Calculated properties

r2SCAN gives the bcc Mo Σ17(530)/[001] symmetric tilt GB with Sc solute atoms (number of solute atoms per unit GB area = 1.15 nm⁻²) (remark: this method missed its lab check) a lowest segregation energy E_seg,min with respect to the most stable solute site in bulk Mo (negative if bound) of -0.48 eV.